First-principles data

DFT-r2SCAN gives YAg2Al(110) (space group Fm-3m, #225) (4.8 Å film) a work function φ of 3.44 eV. DD-PBE0 predicts that FeSi2 (space group Cmce, #64) has a calculated maximum gap around the Fermi energy of 1.035 eV and a calculated E_LUMO − E_HOMO of 1.035 eV. When it is measured, the band gap is 0.85 eV (β, direct, approximate). HSE06+D3(BJ) predicts that a nanosheet of TiSTe (space group P2/m, #10) (4 layers) has a density of states within about 0.2 eV of the Fermi energy of 0.138 states/eV per atom. BLYP predicts that a neutral B interstitial in Ti6NO2 (space group P-31m) (27-atom cell, from the pure elements) (remark: doubtful: it includes the strain energy of another functional's geometry) has a defect formation enthalpy ΔH_f of -0.11 eV. DFT-HSE06 gives Mg2RhAu(110) (space group Fm-3m, #225) (8.9 Å film) a calculated band gap of 0.00 eV. BLYP predicts that the point defect Si_{Al} (14-fold site) in FeAl2 (space group Fd-3m, #227) (1 in 16) has a density of states within about 0.4 eV of the Fermi energy of 0.622 states/eV per atom, a net magnetic moment of the simulation cell (spin only) of 0.004 μ_B and a highest spin moment of any atom of 0.009 μ_B. DFT-r2SCAN gives Sr2CaAg3 (space group P-3m1, #164) a density of states within about 0.4 eV of the Fermi energy of 0.688 states/eV per atom. DFT-HSE06 predicts that the neutral point defect S_{i} in NiSO4 (space group Cmcm, #63) (48-atom cell) (remark: not the ground state) has a calculated maximum gap around the Fermi energy of 3.259 eV, a calculated E_LUMO − E_HOMO of 3.259 eV, a net magnetic moment of the simulation cell (spin only) of 16 μ_B and a highest spin moment of any atom of 1.779 μ_B. DFT-r2SCAN gives the neutral point defect O_{i} in WMo14Al (space group P4/mmm, #123) (32-atom cell) a density of states within about 0.4 eV of the Fermi energy of 0.535 states/eV per atom. r2SCAN+SOC gives Li3SbNi2O6 (space group C2/m, #12) a net magnetization of 0.33 μB/atom. SevenNet-l3i5 (machine-learned potential) gives Y4ScAu5(110) (space group P4/mmm, #123) (4.9 Å film) a surface formation energy of 0.68 J m-2. HISS predicts that the (110) surface of RbK2P (space group Fm-3m) (16.8 Å film) has an IP of 2.60 eV. DFT-r2SCAN predicts that V2Au (space group Fmmm) has a density of states within about 0.4 eV of the Fermi energy of 0.813 states/eV per atom, a VRH shear modulus G of 61.94 GPa, a VRH Young's modulus of 168.2 GPa, a polycrystalline Poisson's ratio ν (Hill average) of 0.357, a polycrystalline longitudinal sound velocity of 4.965 km s⁻¹ and a transverse sound velocity v_t of the polycrystalline aggregate of 2.338 km s⁻¹. DFT-PBEsol predicts that SnGe5(010) (space group P2_1/m, #11) (6.2 Å film, hydrogen-capped) has a calculated band gap of 1.04 eV. TM predicts that USb(001) (space group Fm-3m, #225) (12.2 Å film) (remark: doubtful: it includes the strain energy of another functional's geometry) has a surface formation energy of 0.65 J m-2. TPSS predicts that Rb2SrSnTe4(100) (space group I-42m, #121) (13.0 Å film) (remark: doubtful: it includes the strain energy of another functional's geometry) has a surface formation energy of 0.15 J m-2.